We ran r2SCAN meta-GGA on hexagonal Pd₃Pt₃In [P6₃/m] and found that its energy of formation is -0.21 eV/atom.

When monoclinic Ta₁₀Nb [C2/m] is calculated with r2SCAN meta-GGA, the energy of formation is 0.00 eV/atom.